PBEsol gives CsMnFeO6 (P312) a magnetic moment per atom of 0.4 μB per atom.